Computed values

revPBE+D3(BJ) run on AlN finished: Voigt–Reuss–Hill shear modulus = 126.1 GPa, VRH Young's modulus = 313.8 GPa, second-order elastic constant C11 = 392.9 GPa, second-order elastic constant C12 = 137.9 GPa, second-order elastic constant C13 = 104.3 GPa [measured: shear modulus 131 GPa (ceramic, average over several tests, plate impact tests), Young's modulus 320 GPa (ceramic), C11 410 GPa, C12 140 GPa (hexagonal, single crystal, extracted by fitting measured SAW data, surface acoustic wave velocities), C13 100 GPa (wurtzite, 300 K)]
GGA-PBE run on LiZnB2 [P-6m2], external pressure of 2 GPa finished: density of states within about 0.2 eV of the Fermi energy = 0.149 states/eV per atom, average v_F = 10.62 10⁵ m/s
PBE+D3(BJ) run on MgCdZnO3 [P3m1] (remark: doubtful) finished: hole conductivity effective mass (directional harmonic mean) = 1.087 m0
GGA-PBE run on HfWO4 [P4/mmm] finished: softest optical mode frequency at q = 0 (negative if unstable) = 50.71 1/cm
SevenNet-0 (machine-learned potential) run on Cd2SeSO8 [Pm], under biaxial strain of -1% in the (001) plane finished: atomic volume = 13.6 Å3/atom
DFT-LDA run on Ba2LaFe3O9 [P-3m1], [11-20] axis strained uniaxially by +2% finished: total magnetic moment per atom = 0.63 μB/atom
PBE+D3(BJ) run on Ru3Rh [Pm-3m] finished: softest optical mode frequency at q = 0 (negative if unstable) = 130.7 1/cm
GGA-PBE run on In2PAs [Pca21] finished: unit-cell edge length a = 7.421 Å, b-axis length = 7.430 Å, c-axis length = 7.409 Å, calculated density = 5.455 g/cm3, average nearest-neighbor distance = 2.597 Å, shortest In nearest-neighbor distance = 2.561 Å
PET-OMAD-S (machine-learned potential) run on Sc3Al2N5 [C2/m], -3% biaxial strain in the (100) plane finished: strain energy per atom = 28.53 meV atom⁻¹, mean biaxial stress (tension positive) = -15.82 GPa
GGA-PBE run on In3AlAs4 [R3m], -1.5% biaxial strain in the (0001) plane finished: strain along the (0001) plane normal = 0.830 %
GGA-PBEsol run on Mg2Zn3O5 [R3m], external pressure of 1.5 GPa finished: average electron effective mass = 0.22 m0
HSE06 hybrid DFT run on Li3SbS4 [I-43m] finished: calculated minimum direct energy gap = 2.986 eV